Relaxed structures from a DFT study of an O vacancy near the interface of amorphous Al2O3 on monolayer MoS2

They can include metastable forms and reference structures, such as a clean host or a free molecule. Learned potentials proposed many of the starting structures, and made any amorphous part.

A periodic cell (Al60H8Mo16O93S32, charge +1, net moment 1 μB), relaxed in r2SCAN+rVV10:
209
Lattice="12.6898 0 0 0 10.9897 0 0 0 19.6064" pbc="T T T"
S 3.616 1.758 1.523
S 6.784 1.758 1.526
S 9.949 1.757 1.54
S 2.012 4.507 1.538
S 5.197 4.503 1.523
S 8.364 4.508 1.525
S 11.538 4.511 1.524
S 3.615 7.243 1.522
S 0.432 7.259 1.522
S 6.778 7.253 1.532
S 9.937 7.263 1.534
S 5.204 9.995 1.531
S 8.364 9.996 1.54
S 0.405 1.765 1.607
S 2.03 9.992 1.554
S 11.504 9.993 1.561
Mo 5.197 0.841 3.079
Mo 8.36 0.84 3.088
Mo 11.515 0.827 3.113
Mo 2.036 0.851 3.088
Mo 0.426 3.616 3.111
Mo 3.61 3.589 3.08
Mo 6.78 3.592 3.083
Mo 9.95 3.603 3.084
Mo 2.019 6.342 3.08
Mo 5.196 6.327 3.083
Mo 8.357 6.332 3.084
Mo 11.534 6.343 3.072
Mo 0.412 9.074 3.092
Mo 3.628 9.067 3.082
Mo 6.782 9.079 3.093
Mo 9.937 9.083 3.11
S 3.622 1.757 4.625
S 6.776 1.76 4.641
S 9.943 1.774 4.635
S 2.032 4.521 4.642
S 5.195 4.498 4.638
S 8.363 4.505 4.642
S 11.527 4.54 4.628
S 0.43 7.244 4.64
S 3.612 7.244 4.64
S 6.773 7.245 4.643
S 9.944 7.242 4.644
S 2.025 9.986 4.605
S 5.197 10.002 4.641
S 0.437 1.761 4.65
S 8.353 10.003 4.659
S 11.531 9.988 4.664
H 2.238 10.705 6.563
H 8.694 6.833 6.809
H 8.807 1.387 6.899
H 3.265 2.304 7.292
O 11.435 3.379 7.271
O 2.296 2.636 7.369
O 2.376 10.922 7.509
O 9.313 1.414 7.717
O 8.462 6.995 7.735
O 12.346 0.589 7.827
O 4.767 2.069 7.758
Al 11.044 1.851 7.932
O 0.835 8.823 7.888
O 10.505 9.203 7.854
O 6.782 4.494 7.978
O 4.011 4.863 8.006
O 1.056 5.367 8.034
Al 1.306 1.322 8.191
Al 2.408 4.155 8.304
O 2.896 7.577 8.326
Al 12.068 9.799 8.257
Al 5.37 3.603 8.373
Al 12.332 4.272 8.403
Al 1.123 7.15 8.421
O 4.76 9.863 8.431
O 5.773 7.129 8.54
Al 2.719 9.403 8.456
Al 5.232 0.631 8.639
Al 7.218 6.005 8.594
Al 4.171 6.45 8.741
Al 9.358 8.266 8.693
O 6.895 0.996 9.121
O 0.518 2.871 9.165
Al 5.916 8.742 9.265
Al 8.639 1.388 9.403
O 7.716 8.927 9.534
O 2.116 1.095 9.737
O 10.668 1.947 9.706
O 11.559 4.712 9.904
O 0.232 7.25 9.941
O 10.086 7.267 9.934
O 2.743 3.87 10.014
O 12.169 9.934 10.06
O 5.358 3.471 10.194
O 2.371 9.582 10.225
O 9.418 10.942 10.161
O 7.634 6.092 10.329
O 4.749 0.76 10.38
O 3.865 6.246 10.494
Al 1.715 2.59 10.602
O 8.024 2.497 10.659
Al 11.511 6.323 10.721
Al 11.119 0.204 10.803
Al 6.212 1.885 10.834
Al 11.724 3.011 10.767
Al 3.136 0.228 10.91
O 5.097 8.609 10.865
Al 0.62 8.776 10.918
Al 8.297 9.922 10.979
Al 4.07 4.501 11.091
O 12.414 1.272 11.376
Al 8.942 7.071 11.385
Al 3.572 7.705 11.55
O 6.982 10.862 11.677
O 0.571 3.343 11.783
Al 6.855 5.531 11.796
O 9.194 8.763 11.921
Al 5.585 9.879 12.041
O 2.569 1.698 12.083
Al 8.805 3.063 12.099
O 10.543 3.411 12.105
O 10.234 6.107 12.064
O 1.84 7.913 12.052
O 12.581 5.721 12.246
O 12.112 8.407 12.325
O 5.318 4.947 12.359
O 3.882 10.333 12.372
O 10.626 10.773 12.522
O 5.958 2.159 12.646
O 2.92 4.347 12.56
O 7.69 4.253 12.723
O 7.733 6.744 12.751
Al 0.698 1.628 12.853
Al 1.04 4.478 13.085
Al 10.947 4.887 13.113
Al 0.548 7.154 13.128
Al 10.622 9.088 13.136
O 8.768 1.697 13.193
O 4.09 7.176 13.207
O 6.206 8.964 13.385
O 1.356 0.045 13.647
Al 3.189 2.708 13.631
Al 10.314 1.02 13.711
Al 7.104 1.312 13.799
Al 6.055 3.825 13.77
Al 3.507 5.594 13.903
Al 3.092 10.765 13.853
O 11.983 1.569 14.081
O 1.462 2.873 14.109
O 1.673 5.89 14.068
Al 8.1 5.725 14.155
O 12.203 4.375 14.321
O 9.626 4.794 14.337
Al 4.912 8.25 14.346
O 4.293 3.889 14.523
O 9.462 8.601 14.544
O 3.729 1.239 14.6
O 12.209 7.16 14.659
O 6.539 5.275 14.823
O 11.677 9.757 14.847
O 6.87 2.663 14.902
Al 7.491 9.129 14.874
O 3.638 9.443 14.912
O 6.964 10.905 14.854
Al 0.252 10.951 15.032
O 9.771 0.462 15.245
Al 12.569 2.835 15.396
O 3.812 6.07 15.644
Al 0.015 5.655 15.706
O 6.041 8.271 15.668
O 8.411 6.57 15.779
Al 10.039 7.183 15.872
Al 12.566 8.368 15.98
O 1.168 9.61 16.049
Al 9.869 4.37 16.081
Al 10.06 9.841 16.07
O 0.519 1.28 16.22
O 10.789 2.851 16.248
Al 4.091 1.406 16.365
Al 4.26 4.442 16.419
O 10.972 5.72 16.403
O 0.643 4.124 16.507
Al 2.872 9.531 16.512
O 8.278 9.644 16.494
Al 7.024 5.51 16.642
O 1.003 6.971 16.648
Al 7.077 0.026 16.742
Al 9.85 1.423 16.726
Al 6.977 2.774 16.681
O 3.293 2.921 16.73
O 8.294 4.148 16.829
O 10.94 8.383 16.784
O 5.733 1.309 16.894
Al 2.723 6.66 16.959
O 5.829 4.103 17.055
O 3.008 0.19 17.166
O 8.157 1.461 17.192
Al 5.582 8.1 17.353
O 3.643 8.174 17.353
O 10.61 0.022 17.484
Al 1.969 3.745 17.571
Al 1.369 0.79 17.669
O 2.978 5.147 17.798
O 6.288 6.629 17.769
O 5.995 9.806 17.826
H 11.371 10.843 18.078
O 0.368 10.697 18.539
O 1.514 2.35 18.564
H 5.585 10.21 18.604
H 0.61 10.239 19.348
H 1.018 2.342 19.416

A periodic cell (Al60H8Mo16O93S32), relaxed in r2SCAN+rVV10:
209
Lattice="12.6898 0 0 0 10.9897 0 0 0 19.6064" pbc="T T T"
S 7.609 1.232 1.545
S 4.434 6.727 1.532
S 1.25 1.199 1.615
S 4.412 1.202 1.57
S 10.755 1.226 1.593
S 2.826 3.997 1.566
S 6.003 3.97 1.557
S 9.171 3.98 1.571
S 12.339 3.995 1.577
S 1.237 6.74 1.581
S 7.592 6.712 1.579
S 10.767 6.742 1.56
S 2.818 9.458 1.597
S 5.977 9.471 1.588
S 9.168 9.473 1.581
S 12.326 9.461 1.639
Mo 2.82 0.297 3.146
Mo 6.047 0.344 3.128
Mo 9.149 0.315 3.139
Mo 4.416 3.05 3.105
Mo 7.576 3.042 3.118
Mo 1.235 3.052 3.121
Mo 10.753 3.068 3.134
Mo 5.97 5.796 3.118
Mo 9.219 5.822 3.129
Mo 12.326 5.828 3.13
Mo 2.873 5.857 3.119
Mo 4.395 8.501 3.139
Mo 7.58 8.557 3.121
Mo 12.354 0.334 3.161
Mo 1.236 8.549 3.162
Mo 10.722 8.531 3.155
S 2.838 4 4.645
S 1.244 1.247 4.694
S 4.423 1.224 4.67
S 7.599 1.248 4.71
S 10.743 1.245 4.7
S 5.99 3.963 4.663
S 9.16 3.978 4.679
S 12.366 3.992 4.653
S 1.24 6.715 4.702
S 4.435 6.71 4.72
S 7.585 6.713 4.655
S 10.769 6.722 4.725
S 2.835 9.455 4.705
S 5.991 9.47 4.677
S 9.142 9.471 4.692
S 12.318 9.471 4.707
H 2.183 10.966 6.543
H 8.189 7.076 6.743
H 8.539 1.466 6.85
H 3.038 2.444 7.298
O 11.166 3.537 7.267
O 2.066 2.767 7.386
O 2.173 0.078 7.51
O 9.06 1.548 7.666
O 8.227 7.128 7.722
O 12.121 0.731 7.806
O 4.525 2.211 7.766
O 10.286 9.349 7.85
Al 10.791 1.979 7.856
O 0.625 8.967 7.898
O 6.559 4.625 8.002
O 3.784 4.992 8.005
O 0.824 5.492 8.028
Al 1.07 1.455 8.176
Al 11.851 9.944 8.229
Al 2.177 4.293 8.295
O 2.667 7.697 8.291
Al 5.14 3.74 8.37
Al 12.089 4.408 8.382
Al 0.892 7.277 8.39
Al 2.484 9.52 8.411
O 4.542 9.996 8.401
O 5.545 7.262 8.533
Al 4.998 0.761 8.618
Al 6.992 6.143 8.591
Al 3.943 6.585 8.72
Al 9.127 8.399 8.655
O 6.657 1.137 9.11
O 0.272 3.009 9.159
Al 5.687 8.88 9.241
Al 8.41 1.538 9.363
O 7.481 9.073 9.513
O 1.851 1.216 9.739
O 10.426 2.08 9.656
O 11.316 4.851 9.885
O 9.84 7.405 9.91
O 12.679 7.382 9.911
O 2.502 4.006 10.008
O 11.941 10.082 10.039
O 9.175 0.099 10.137
O 5.114 3.61 10.193
O 2.167 9.694 10.199
O 7.397 6.239 10.325
O 4.511 0.885 10.364
O 3.62 6.395 10.476
O 7.788 2.641 10.63
Al 1.47 2.727 10.587
Al 11.48 3.145 10.727
Al 11.264 6.461 10.693
Al 10.875 0.348 10.769
Al 5.976 2.022 10.812
O 4.866 8.755 10.845
Al 2.897 0.356 10.888
Al 0.37 8.907 10.887
Al 8.055 10.069 10.951
Al 3.824 4.648 11.076
O 12.158 1.418 11.36
Al 8.698 7.218 11.364
Al 3.318 7.871 11.516
O 6.745 0.017 11.665
O 0.325 3.483 11.767
Al 6.607 5.683 11.785
O 8.949 8.909 11.898
O 9.987 6.249 12.042
O 1.583 8.059 12.032
Al 5.343 10.027 12.019
O 2.329 1.842 12.072
Al 8.558 3.21 12.071
O 10.297 3.551 12.074
O 12.334 5.865 12.224
O 5.068 5.103 12.348
O 11.858 8.548 12.298
O 3.635 10.47 12.361
O 2.67 4.5 12.546
O 10.378 10.92 12.495
O 5.713 2.303 12.625
O 7.441 4.398 12.7
O 7.489 6.894 12.737
Al 0.446 1.777 12.835
Al 0.79 4.624 13.065
Al 10.697 5.026 13.086
Al 0.292 7.301 13.106
Al 10.372 9.238 13.113
O 8.52 1.848 13.17
O 3.83 7.337 13.186
O 5.955 9.111 13.368
O 1.105 0.196 13.63
Al 2.938 2.857 13.618
Al 10.066 1.166 13.684
Al 6.858 1.462 13.778
Al 5.803 3.974 13.752
Al 2.841 10.919 13.838
Al 3.254 5.75 13.883
O 11.734 1.716 14.066
O 1.211 3.021 14.093
Al 7.853 5.872 14.137
O 1.416 6.039 14.05
O 11.951 4.52 14.298
O 9.376 4.936 14.313
Al 4.652 8.41 14.329
O 4.042 4.039 14.506
O 9.211 8.752 14.521
O 3.472 1.391 14.592
O 11.952 7.31 14.637
O 6.705 0.067 14.831
O 6.29 5.425 14.801
O 11.424 9.91 14.824
O 6.622 2.815 14.88
Al 7.232 9.28 14.854
O 3.387 9.606 14.907
Al 0.004 0.111 15.02
O 9.512 0.611 15.215
Al 12.315 2.981 15.38
O 3.553 6.221 15.627
Al 12.453 5.803 15.681
O 5.78 8.429 15.654
O 8.163 6.719 15.756
Al 9.79 7.333 15.846
Al 12.313 8.517 15.961
O 0.919 9.752 16.013
Al 9.804 9.991 16.046
Al 9.616 4.518 16.061
O 0.265 1.429 16.214
O 10.533 2.998 16.223
Al 3.819 1.556 16.364
Al 3.998 4.595 16.406
O 10.719 5.867 16.377
O 0.39 4.274 16.481
Al 2.613 9.69 16.51
O 8.02 9.797 16.468
Al 6.77 5.662 16.623
O 0.745 7.119 16.625
Al 6.814 0.179 16.718
Al 9.591 1.571 16.7
Al 6.718 2.926 16.66
O 3.033 3.077 16.719
O 8.038 4.299 16.804
O 10.685 8.533 16.758
O 5.471 1.465 16.867
Al 2.463 6.814 16.945
O 5.572 4.257 17.028
O 2.726 0.35 17.168
O 7.897 1.611 17.159
O 3.385 8.324 17.335
Al 5.323 8.253 17.343
O 10.348 0.17 17.452
Al 1.705 3.897 17.561
Al 1.076 0.935 17.694
O 6.036 6.783 17.742
O 2.714 5.3 17.78
O 5.726 9.966 17.798
H 11.131 0.004 18.025
O 1.184 2.519 18.55
O 0.085 10.775 18.474
H 5.41 10.343 18.631
H 0.131 10.389 19.359
H 1.145 2.483 19.525

A periodic cell (Al60H8Mo16O93S32, charge +2), relaxed in r2SCAN+rVV10:
209
Lattice="12.6898 0 0 0 10.9897 0 0 0 19.6064" pbc="T T T"
S 3.566 1.712 1.507
S 6.733 1.711 1.504
S 9.902 1.709 1.514
S 1.965 4.465 1.521
S 5.146 4.459 1.501
S 8.313 4.461 1.5
S 11.492 4.463 1.5
S 0.386 7.216 1.5
S 3.566 7.202 1.505
S 6.728 7.208 1.51
S 9.89 7.218 1.508
S 1.987 9.947 1.535
S 5.15 9.949 1.516
S 8.315 9.949 1.515
S 11.461 9.951 1.534
S 0.358 1.72 1.579
Mo 11.486 6.298 3.05
Mo 1.982 0.805 3.072
Mo 5.149 0.796 3.066
Mo 8.312 0.793 3.067
Mo 11.477 0.787 3.091
Mo 3.563 3.545 3.065
Mo 6.732 3.544 3.064
Mo 0.378 3.565 3.093
Mo 9.904 3.556 3.061
Mo 1.974 6.3 3.065
Mo 5.146 6.284 3.066
Mo 8.311 6.288 3.062
Mo 0.37 9.035 3.072
Mo 3.574 9.025 3.072
Mo 6.734 9.035 3.075
Mo 9.892 9.039 3.087
S 0.388 1.719 4.64
S 3.571 1.712 4.614
S 6.73 1.715 4.627
S 9.896 1.727 4.615
S 1.981 4.476 4.628
S 5.149 4.453 4.625
S 8.316 4.458 4.623
S 11.476 4.493 4.612
S 0.379 7.203 4.623
S 3.564 7.198 4.63
S 6.727 7.199 4.628
S 9.899 7.197 4.623
S 1.972 9.943 4.597
S 11.484 9.946 4.645
S 5.149 9.956 4.631
S 8.309 9.957 4.641
H 2.207 10.692 6.577
H 8.753 6.792 6.845
H 8.819 1.404 6.916
H 3.291 2.314 7.307
O 11.458 3.39 7.264
O 2.316 2.644 7.362
O 2.385 10.926 7.508
O 9.336 1.435 7.725
O 4.782 2.081 7.75
O 8.465 7.012 7.741
O 12.362 0.598 7.824
O 10.517 9.208 7.844
O 0.84 8.827 7.877
Al 11.068 1.867 7.95
O 6.787 4.514 7.964
O 4.016 4.873 8.008
O 1.069 5.38 8.032
Al 1.322 1.335 8.199
Al 2.414 4.158 8.317
O 2.911 7.59 8.325
Al 12.079 9.804 8.266
Al 5.382 3.616 8.38
Al 12.346 4.285 8.409
Al 1.138 7.163 8.433
O 4.771 9.878 8.432
O 5.781 7.142 8.543
Al 2.748 9.415 8.47
Al 5.248 0.648 8.647
Al 7.224 6.017 8.605
Al 9.369 8.283 8.702
Al 4.18 6.459 8.751
O 6.912 1.014 9.114
O 0.542 2.884 9.156
Al 5.928 8.753 9.272
Al 8.653 1.403 9.412
O 7.729 8.941 9.534
O 2.135 1.107 9.738
O 10.685 1.965 9.715
O 11.573 4.722 9.909
O 0.246 7.264 9.948
O 10.099 7.281 9.938
O 2.759 3.875 10.023
O 12.182 9.946 10.064
O 5.373 3.484 10.197
O 2.384 9.594 10.229
O 9.436 10.954 10.161
O 7.642 6.104 10.336
O 4.763 0.777 10.383
O 3.874 6.257 10.5
Al 1.727 2.598 10.61
O 8.037 2.509 10.667
Al 11.523 6.336 10.728
Al 11.135 0.214 10.813
Al 6.228 1.897 10.845
Al 11.732 3.028 10.785
Al 3.151 0.242 10.918
O 5.107 8.622 10.869
Al 0.632 8.789 10.927
Al 8.31 9.938 10.982
Al 4.083 4.512 11.1
O 12.431 1.285 11.38
Al 8.953 7.085 11.392
Al 3.583 7.717 11.557
O 6.992 10.879 11.669
O 0.583 3.358 11.786
Al 6.865 5.546 11.807
O 9.204 8.778 11.925
Al 5.599 9.895 12.043
O 2.579 1.707 12.09
Al 8.814 3.077 12.109
O 10.552 3.424 12.117
O 10.245 6.12 12.068
O 1.852 7.928 12.06
O 12.592 5.736 12.252
O 12.123 8.421 12.33
O 5.329 4.96 12.367
O 3.896 10.347 12.376
O 10.639 10.787 12.529
O 2.932 4.358 12.568
O 5.969 2.172 12.655
O 7.7 4.268 12.734
O 7.744 6.76 12.759
Al 0.711 1.638 12.861
Al 1.051 4.492 13.09
Al 10.956 4.904 13.121
Al 0.559 7.168 13.133
Al 10.631 9.1 13.139
O 8.777 1.71 13.202
O 4.103 7.188 13.212
O 6.221 8.984 13.388
Al 3.201 2.722 13.638
O 1.368 0.055 13.659
Al 10.324 1.034 13.717
Al 7.114 1.329 13.81
Al 6.068 3.84 13.778
Al 3.518 5.608 13.909
Al 3.105 10.778 13.855
O 11.995 1.579 14.088
O 1.472 2.886 14.115
O 1.683 5.904 14.076
Al 8.11 5.743 14.165
O 12.214 4.39 14.326
O 9.637 4.814 14.347
Al 4.927 8.264 14.344
O 4.307 3.902 14.531
O 3.741 1.251 14.606
O 9.475 8.617 14.552
O 12.219 7.176 14.666
O 6.551 5.289 14.836
O 6.879 2.678 14.915
Al 7.505 9.142 14.877
O 3.647 9.453 14.914
O 11.694 9.769 14.859
O 6.976 10.92 14.862
Al 0.259 10.974 15.04
O 9.784 0.473 15.252
Al 12.577 2.853 15.397
Al 0.028 5.673 15.708
O 3.825 6.081 15.653
O 6.056 8.272 15.666
O 8.424 6.587 15.791
Al 10.054 7.198 15.878
Al 12.576 8.388 15.982
Al 9.882 4.388 16.088
O 1.174 9.64 16.091
Al 10.07 9.854 16.078
O 0.529 1.302 16.227
O 10.801 2.867 16.254
Al 4.108 1.421 16.366
Al 4.282 4.455 16.418
O 10.987 5.736 16.414
O 0.652 4.143 16.511
Al 2.888 9.542 16.513
O 8.287 9.657 16.503
Al 7.093 0.044 16.742
Al 9.861 1.44 16.727
Al 6.993 2.794 16.691
O 3.312 2.935 16.736
Al 7.041 5.531 16.653
O 1.017 6.992 16.654
O 8.309 4.167 16.844
O 10.952 8.399 16.795
O 5.746 1.324 16.91
Al 2.736 6.673 16.961
O 5.844 4.123 17.073
O 3.03 0.2 17.181
O 8.17 1.478 17.201
Al 5.597 8.114 17.348
O 3.658 8.189 17.363
O 10.612 0.04 17.498
Al 1.985 3.762 17.559
Al 1.388 0.801 17.662
O 2.986 5.165 17.813
O 6.31 6.652 17.79
O 6.004 9.825 17.821
H 11.383 10.871 18.081
H 5.497 10.276 18.508
O 1.538 2.367 18.564
O 0.362 10.782 18.598
H 0.642 10.117 19.228
H 0.98 2.371 19.368

A periodic cell (Al60H8Mo16O93S32, charge +2), relaxed in HSE06+D3(BJ):
209
Lattice="12.6898 0 0 0 10.9897 0 0 0 19.6064" pbc="T T T"
S 4.645 0.987 1.542
S 7.818 0.994 1.545
S 9.408 3.748 1.54
S 3.067 3.76 1.54
S 6.233 3.75 1.529
S 4.647 6.499 1.543
S 7.821 6.49 1.542
S 6.227 9.236 1.55
S 9.405 9.244 1.543
S 1.485 0.987 1.587
S 10.986 1.004 1.563
S 12.569 3.757 1.566
S 1.476 6.509 1.556
S 10.992 6.5 1.551
S 3.062 9.239 1.564
S 12.577 9.235 1.582
Mo 3.073 0.078 3.1
Mo 6.23 0.079 3.085
Mo 9.402 0.082 3.089
Mo 12.567 0.086 3.103
Mo 1.487 2.845 3.085
Mo 4.653 2.831 3.07
Mo 7.817 2.837 3.072
Mo 10.985 2.836 3.095
Mo 3.067 5.587 3.084
Mo 6.228 5.574 3.078
Mo 9.411 5.574 3.083
Mo 12.581 5.592 3.092
Mo 1.478 8.329 3.106
Mo 4.651 8.319 3.096
Mo 7.82 8.329 3.076
Mo 10.979 8.326 3.094
S 1.471 1.014 4.61
S 4.657 1.006 4.621
S 7.813 1.007 4.615
S 10.976 1.009 4.633
S 6.23 3.743 4.612
S 9.392 3.748 4.62
S 3.079 3.756 4.607
S 12.591 3.755 4.615
S 1.48 6.494 4.634
S 4.652 6.487 4.628
S 7.82 6.492 4.604
S 10.989 6.494 4.633
S 3.068 9.237 4.643
S 6.239 9.239 4.627
S 9.393 9.241 4.623
S 12.564 9.243 4.633
H 2.075 0.046 6.577
H 8.236 7.039 6.807
H 8.536 1.459 6.904
H 2.991 2.506 7.345
O 11.148 3.592 7.264
O 2.014 2.822 7.384
O 2.092 0.123 7.539
O 9.042 1.625 7.703
O 12.067 0.792 7.838
O 4.465 2.273 7.769
O 8.141 7.194 7.756
Al 10.768 2.063 7.939
O 0.541 9.012 7.917
O 10.225 9.391 7.868
O 6.451 4.717 7.99
O 3.688 5.055 8.029
O 0.755 5.566 8.05
Al 1.016 1.526 8.217
Al 2.089 4.335 8.343
O 2.595 7.767 8.327
Al 11.779 9.998 8.288
Al 5.058 3.806 8.402
Al 12.03 4.475 8.414
O 4.492 10.075 8.414
Al 0.828 7.341 8.459
Al 2.405 9.584 8.463
Al 6.899 6.212 8.63
O 5.458 7.331 8.554
Al 4.944 0.837 8.651
Al 9.059 8.463 8.698
Al 3.863 6.641 8.762
O 6.604 1.228 9.114
O 0.241 3.084 9.153
Al 5.614 8.947 9.266
Al 8.353 1.609 9.399
O 7.416 9.139 9.527
O 10.371 2.168 9.699
O 1.803 1.296 9.762
O 11.255 4.91 9.908
O 9.769 7.459 9.935
O 2.442 4.06 10.041
O 12.601 7.451 9.953
O 11.876 10.149 10.078
O 9.124 0.168 10.155
O 5.05 3.67 10.21
O 2.079 9.78 10.223
O 4.456 0.949 10.387
O 7.313 6.306 10.353
O 3.549 6.451 10.507
Al 1.405 2.789 10.625
O 7.732 2.711 10.655
Al 11.191 6.52 10.726
Al 10.817 0.413 10.811
Al 5.927 2.087 10.836
Al 11.407 3.224 10.786
Al 2.835 0.428 10.91
O 4.78 8.827 10.856
Al 0.303 8.972 10.929
Al 7.997 10.137 10.966
Al 3.763 4.704 11.104
O 12.095 1.496 11.382
Al 8.629 7.283 11.393
Al 3.254 7.925 11.544
O 6.681 0.089 11.647
O 0.259 3.554 11.786
Al 6.539 5.754 11.819
O 8.885 8.976 11.912
O 1.522 8.121 12.046
Al 5.27 10.118 12.007
O 2.255 1.902 12.097
Al 8.491 3.281 12.101
O 10.226 3.625 12.108
O 9.919 6.316 12.063
O 12.259 5.924 12.243
O 11.799 8.614 12.326
O 5.003 5.164 12.368
O 3.566 10.544 12.369
O 10.316 10.981 12.517
O 5.665 2.369 12.637
O 2.608 4.551 12.567
O 7.375 4.468 12.723
O 7.424 6.961 12.762
Al 0.382 1.844 12.86
Al 0.721 4.69 13.087
Al 10.631 5.1 13.108
Al 0.229 7.356 13.116
Al 10.309 9.299 13.129
O 8.462 1.914 13.188
O 3.77 7.4 13.202
O 5.888 9.207 13.354
Al 2.863 2.928 13.633
O 1.032 0.265 13.651
Al 10.002 1.229 13.698
Al 2.767 0.01 13.835
Al 6.801 1.536 13.788
Al 5.742 4.034 13.763
Al 3.194 5.809 13.887
O 1.356 6.107 14.047
O 11.665 1.778 14.081
O 1.138 3.09 14.108
Al 7.787 5.928 14.153
O 11.884 4.589 14.313
O 9.312 5.005 14.328
Al 4.588 8.504 14.303
O 3.983 4.093 14.515
O 9.146 8.818 14.532
O 3.403 1.46 14.594
O 11.882 7.371 14.643
O 6.645 0.137 14.828
O 6.228 5.479 14.819
Al 7.165 9.353 14.842
O 11.363 9.971 14.838
O 6.554 2.877 14.893
O 3.312 9.68 14.895
Al 12.618 0.185 15.03
O 9.449 0.668 15.222
Al 12.235 3.052 15.384
O 3.482 6.26 15.63
O 5.719 8.478 15.619
Al 12.373 5.873 15.689
O 8.104 6.772 15.767
Al 9.724 7.397 15.844
Al 12.237 8.586 15.951
Al 9.728 10.05 16.049
Al 9.544 4.59 16.068
O 0.836 9.832 16.059
O 0.194 1.504 16.219
O 10.457 3.065 16.234
Al 3.764 1.618 16.35
Al 3.951 4.65 16.39
O 10.649 5.935 16.392
O 0.308 4.342 16.488
Al 2.542 9.75 16.488
O 7.942 9.861 16.466
Al 6.709 5.729 16.628
O 0.678 7.187 16.622
Al 6.753 0.25 16.698
Al 9.516 1.636 16.692
Al 6.655 2.997 16.663
O 2.979 3.135 16.721
O 7.973 4.365 16.825
O 10.615 8.597 16.763
O 5.404 1.524 16.88
Al 2.394 6.867 16.923
O 5.51 4.324 17.052
O 2.674 0.407 17.172
O 7.827 1.678 17.165
Al 5.258 8.316 17.298
O 3.316 8.385 17.315
O 10.255 0.238 17.473
Al 1.648 3.964 17.516
Al 1.033 1.012 17.672
O 5.981 6.865 17.746
O 2.637 5.365 17.786
O 5.653 10.03 17.773
H 11.049 0.098 18.024
H 5.132 10.501 18.426
O 12.678 10.972 18.545
O 1.174 2.596 18.555
H 0.61 2.731 19.33
H 0.162 10.378 19.274
